Cu<sub>70</sub>Zr<sub>18</sub>Si<sub>12</sub> glass by r²SCAN (remark: a learned potential made the glass; not converged) => thermopower at 300 K 3.8 μV/K
Mo<sub>44</sub>W<sub>6</sub>B<sub>40</sub>N<sub>10</sub> glass by r²SCAN (remark: a learned potential made the glass; not converged) => thermopower at 300 K -2.6 μV/K
Zr<sub>75</sub>Mo<sub>25</sub> glass by r²SCAN (remark: a learned potential made the glass; not converged) => thermopower at 300 K 1.7 μV/K
Ni<sub>63</sub>W<sub>20</sub>B<sub>17</sub> glass by r²SCAN (remark: a learned potential made the glass; not converged) => thermopower at 300 K 1.4 μV/K
Mg<sub>70</sub>Ga<sub>20</sub>Zn<sub>10</sub> glass by r²SCAN (remark: a learned potential made the glass; not converged) => thermopower at 300 K 1.0 μV/K
Ni<sub>57</sub>W<sub>43</sub> glass by r²SCAN (remark: a learned potential made the glass; some cells are partly ordered; not converged) => thermopower at 300 K 2.7 μV/K
amorphous Ni63Al29Ta8 by r²SCAN (remark: a learned potential made the glass; some cells are partly ordered; not converged) => thermopower at 300 K -0.3 μV/K
Zr<sub>55</sub>Cu<sub>30</sub>Al<sub>10</sub>Ni<sub>5</sub> glass by r²SCAN (remark: a learned potential made the glass; not converged) => thermopower at 300 K 2.3 μV/K
amorphous Ta51Ni49 by r²SCAN (remark: a learned potential made the glass; not converged) => thermopower at 300 K 0.6 μV/K
amorphous Ni64Ir18P18 by r²SCAN (remark: a learned potential made the glass; not converged) => thermopower at 300 K 1.5 μV/K
W<sub>52</sub>Zr<sub>48</sub> glass by r²SCAN (remark: a learned potential made the glass; not converged) => thermopower at 300 K 2.8 μV/K
W<sub>63</sub>Ti<sub>19</sub>Al<sub>18</sub> glass by r²SCAN (remark: a learned potential made the glass; some cells are partly ordered; not converged) => thermopower at 300 K 3.8 μV/K
Ca<sub>68</sub>Zr<sub>20</sub>B<sub>7</sub>P<sub>5</sub> glass by r²SCAN (remark: a learned potential made the glass; the alloy has partly unmixed; not converged) => thermopower at 300 K 0.3 μV/K
Ni<sub>54</sub>Ti<sub>27</sub>Zr<sub>19</sub> glass by r²SCAN (remark: a learned potential made the glass; not converged) => thermopower at 300 K 3.0 μV/K
amorphous Ti69N31 by r²SCAN (remark: a learned potential made the glass; some cells are partly ordered; not converged) => thermopower at 300 K -0.2 μV/K